DFT results

According to PBEsol, ordered Sr₀.₅Ca₁.₅Pd₂CuGe₃ (No. 8) has an atomic volume of 19.3 Å^3/atom.